DFT results

When tetragonal CuIn₂PS₂ in No. 119 is calculated with GGA-PBEsol, the mean atomic volume is 22.3 Å³ per atom.